Formula & System & Method & Remark & Result \\
\hline
hydroxylated α-cristobalite SiO2(101) (single silanols, 4.9 OH/nm²) & reaction O-H* + Al(OMe)3 → O-Al(OMe)2* + MeOH (first ligand exchange), A_cell = 1.63 nm² & rev-vdW-DF2//r2SCAN+rVV10 & r2SCAN+rVV10 missed its lab check on barriers & activation barrier (from the adsorbed state) 0.17 eV; transition-state energy (relative to the separated reactants) -1.60 eV; reverse barrier (from the adsorbed products) 0.89 eV; overall barrier (largest rise from any state to a later one, desorption included) 1.08 eV \\
hydroxylated monoclinic HfO2(-111), with 2.3 terminal OH and 2.3 bridging OH per nm² & reaction O-H* + NiCp2 → O-Ni(C5H5)* + CpH (first ligand exchange), 1.31 nm² cell & ωB97M-V//r2SCAN+rVV10 & r2SCAN+rVV10 missed its lab check on barriers; a higher saddle may lie on the way; a spin crossing wasn't calculated; the saddle may be that of another motion & activation barrier (from an intermediate) 1.53 eV; transition-state energy (relative to the separated reactants) 0.40 eV; reverse barrier (from an intermediate) 1.31 eV; overall barrier (largest rise from any state to a later one, desorption included) 1.53 eV \\
Si(100)-2×1 slab with the dangling bond of every dimer atom saturated by one H & reaction Si-H* + Ta(OEt)5 → Si-Ta(OEt)4* + EtOH (ligand exchange on a hydrogen-ended surface), A_cell = 1.18 nm² & RPBE//r2SCAN+rVV10 & not checked against measurements; crowded by its periodic images & activation barrier (from the adsorbed state) 1.46 eV; transition-state energy (relative to the separated reactants) 2.22 eV; reverse barrier (from the adsorbed products) 0.37 eV \\
Ge(100)-(2×1) slab, one SH plus one H per dimer, every SH on the same row side & etch step (*Ge)2(*GeH)Ge(SH) + HF(g) + H2O(g) → (*Ge)2(*GeH)GeF + H2O(g) + H2S(g) (HF replacing SH, with H2O as the proton's relay), initial-state site: d(Ge–S) = 2.26 Å, d(Ge–Ge) = 2.45, 2.46, 2.50 Å, cell area 1.28 nm² & RPBE//r2SCAN+rVV10 & r2SCAN+rVV10 missed its lab check on barriers & activation barrier (from the adsorbed state) 1.21 eV; transition-state energy (relative to the separated reactants) 0.82 eV; reverse barrier (from the adsorbed products) 0.16 eV; overall barrier (largest rise from any state to a later one, desorption included) 1.21 eV \\
a-Si3N4 surface at coverages of 4.3 nm⁻² for NH2 and 4.3 nm⁻² for NH & etch step (*N)2Si(OH)2 + H2O(g) + H2O(g) → (*N)Si(OH)3 + *NH + H2O(g) (H2O breaking the Si-N back bond, with a second H2O as the proton's relay; once the site has reacted with 1 H2O), 1.16 nm² slab cell, reaction at the Si with starting bonds of 1.63 and 1.66 Å to O and 1.75 and 1.79 Å to N, of which the 1.75 Å one is cleaved & RPBE//r2SCAN+rVV10 & r2SCAN+rVV10 missed its lab check on barriers; its edge-sharing tetrahedra may be unusually reactive; one patch of a glass that a learned potential made; one site of one small amorphous model; the surface is metastable, as it has a lower form & activation barrier (from the adsorbed state) 2.14 eV; transition-state energy (relative to the separated reactants) 1.74 eV; reverse barrier (from the adsorbed products) 0.67 eV \\
clean Si(001) 2×1 & reaction Ge2H6(g) → Ge2H5* + H* (dissociative adsorption) at neighbouring atoms of two dimers in one row (bare Ge and bare Ge), in-plane supercell area 2.36 nm² & HSE06-D3(BJ)//r2SCAN+rVV10 & r2SCAN+rVV10 missed its lab check on barriers & activation barrier (from the adsorbed state) 0.49 eV \\
clean (110) surface of GaAs & reaction Mg(C5H5)2(g) → MgC5H5* + C5H5* (dissociative adsorption; MgC5H5 goes to the Ga atom and C5H5 to the As atom) at two top atoms that face each other across a trough (bare Ga and bare As), in-plane supercell area 1.35 nm² & RPBE//r2SCAN+rVV10 & r2SCAN+rVV10 missed its lab check on barriers; a lower path may exist & activation barrier (largest rise from a minimum to a saddle) 2.14 eV; transition-state energy (relative to the separated reactants) 2.45 eV; reverse barrier 0.46 eV; overall barrier (largest rise from any state to a later one) 2.45 eV \\
H-covered GaN(0001)-2×2 with N adatoms & reaction NH2(g) + H* → NH3(g) (abstraction by a radical) at a surface N adatom, 1.05 nm² cell & rev-vdW-DF2//r2SCAN+rVV10 & r2SCAN+rVV10 missed its lab check on barriers; the products lie above the transition state; the saddle covers only part of the step; the saddle may be that of another motion & activation barrier (largest rise from a minimum to a saddle) 0.31 eV; transition-state energy (relative to the separated reactants) -0.83 eV \\